Computed values

tetragonal Sr2Pt4Zn3Sb (P-4m2, No. 115) by r²SCAN → bare intraband plasma frequency ħω_p 4.15 eV, smallest principal Drude plasma energy ħω_p 2.80 eV, ħω of the lowest plasmon 11.89 eV, Q_LSP (−ε′/ε″) at 633 nm 0.46, solar-weighted absorptance of an optically thick sample 37 %, light transmittance τv of a 10 nm layer 30 %
orthorhombic Mg8IrPd2 (Immm, No. 71) by r²SCAN → bare intraband plasma frequency ħω_p 5.20 eV, smallest principal Drude plasma energy ħω_p 4.09 eV, ħω of the lowest plasmon 11.99 eV, Q_LSP (−ε′/ε″) at 633 nm 0.76, solar-weighted absorptance of an optically thick sample 31 %, light transmittance τv of a 10 nm layer 32 %
tetragonal LaScPd2 (P4/mmm, No. 123) by r²SCAN → bare intraband plasma frequency ħω_p 5.28 eV, smallest principal Drude plasma energy ħω_p 4.68 eV, ħω of the lowest plasmon 10.74 eV, Q_LSP (−ε′/ε″) at 633 nm 0.27, solar-weighted absorptance of an optically thick sample 42 %, light transmittance τv of a 10 nm layer 32 %
hexagonal Zr3Rh2Sn3 (P-62m, No. 189) by r²SCAN → bare intraband plasma frequency ħω_p 3.29 eV, smallest principal Drude plasma energy ħω_p 2.79 eV, ħω of the lowest plasmon 15.58 eV, solar-weighted absorptance of an optically thick sample 41 %, light transmittance τv of a 10 nm layer 21 %, width of the energy range where the principal components of Re ε differ in sign 0.00 eV
cubic HfZrFeCu (F-43m, No. 216) by r²SCAN → bare intraband plasma frequency ħω_p 4.39 eV, ħω of the lowest plasmon 15.20 eV, solar-weighted absorptance of an optically thick sample 43 %, light transmittance τv of a 10 nm layer 30 %, mean ε2 over 800–2500 nm (interband only, no Drude term) 32
Sc3ZnAl2 (P4/mmm) by r²SCAN → bare intraband plasma frequency ħω_p 3.40 eV, smallest principal Drude plasma energy ħω_p 2.78 eV, ħω of the lowest plasmon 14.12 eV, solar-weighted absorptance of an optically thick sample 45 %, light transmittance τv of a 10 nm layer 20 %, width of the energy range where the principal components of Re ε differ in sign 0.00 eV
tetragonal ZrTaGa (P4/nmm, No. 129) by r²SCAN → bare intraband plasma frequency ħω_p 4.60 eV, smallest principal Drude plasma energy ħω_p 3.07 eV, ħω of the lowest plasmon 17.29 eV, Q_LSP (−ε′/ε″) at 633 nm 0.05, solar-weighted absorptance of an optically thick sample 44 %, light transmittance τv of a 10 nm layer 29 %
tetragonal Mg6MnCrO8 (P4/mmm, No. 123) by r²SCAN+U → bare intraband plasma frequency ħω_p 1.74 eV, smallest principal Drude plasma energy ħω_p 0.58 eV, ħω of the lowest plasmon 1.33 eV, interband absorption onset energy 0.44 eV, transparency window width above the plasmon energy 4.89 eV, solar-weighted absorptance of an optically thick sample 86 %
orthorhombic Y6Mg5Sb (Cmmm, No. 65) by r²SCAN → bare intraband plasma frequency ħω_p 2.38 eV, smallest principal Drude plasma energy ħω_p 1.97 eV, ħω of the lowest plasmon 12.19 eV, Q_LSP (−ε′/ε″) at 633 nm 0.22, solar-weighted absorptance of an optically thick sample 44 %, light transmittance τv of a 10 nm layer 27 %
monoclinic Bi4As3Se (Pm, No. 6) by r²SCAN+rVV10 → bare intraband plasma frequency ħω_p 4.43 eV, smallest principal Drude plasma energy ħω_p 3.65 eV, Q_LSP (−ε′/ε″) at 633 nm 0.43, solar-weighted absorptance of an optically thick sample 29 %, light transmittance τv of a 10 nm layer 8 %, mean ε2 over 800–2500 nm (interband only, no Drude term) 48
orthorhombic LaSn2S4 (Cmcm, No. 63) by r²SCAN+rVV10 → bare intraband plasma frequency ħω_p 2.45 eV, smallest principal Drude plasma energy ħω_p 1.88 eV, ħω of the lowest plasmon 0.99 eV, transparency window width above the plasmon energy 0.00 eV, solar-weighted absorptance of an optically thick sample 67 %, light transmittance τv of a 10 nm layer 40 %
hexagonal Zr2Fe12P7 (P-6, No. 174) by r²SCAN → bare intraband plasma frequency ħω_p 1.09 eV, ħω of the lowest plasmon 22.55 eV, solar-weighted absorptance of an optically thick sample 46 %, light transmittance τv of a 10 nm layer 20 %, mean ε2 over 800–2500 nm (interband only, no Drude term) 31
cubic Mn2CrSi (Fm-3m, No. 225) by r²SCAN → bare intraband plasma frequency ħω_p 3.90 eV, ħω of the lowest plasmon 17.36 eV, solar-weighted absorptance of an optically thick sample 49 %, light transmittance τv of a 10 nm layer 28 %, mean ε2 over 800–2500 nm (interband only, no Drude term) 17
tetragonal Nb2WRh9 (P4/mmm, No. 123) by r²SCAN → bare intraband plasma frequency ħω_p 5.36 eV, smallest principal Drude plasma energy ħω_p 5.19 eV, ħω of the lowest plasmon 9.76 eV, solar-weighted absorptance of an optically thick sample 34 %, light transmittance τv of a 10 nm layer 7 %, width of the energy range where the principal components of Re ε differ in sign 0.00 eV
tetragonal Ca2Pd4GaSb3 (P-4m2, No. 115) by r²SCAN → bare intraband plasma frequency ħω_p 4.88 eV, smallest principal Drude plasma energy ħω_p 4.45 eV, ħω of the lowest plasmon 13.17 eV, Q_LSP (−ε′/ε″) at 633 nm 0.82, solar-weighted absorptance of an optically thick sample 38 %, light transmittance τv of a 10 nm layer 49 %
Ta2Ni3B2 (Cmmm) by r²SCAN → bare intraband plasma frequency ħω_p 3.42 eV, smallest principal Drude plasma energy ħω_p 1.91 eV, ħω of the lowest plasmon 20.62 eV, Q_LSP (−ε′/ε″) at 633 nm 0.06, solar-weighted absorptance of an optically thick sample 40 %, light transmittance τv of a 10 nm layer 21 %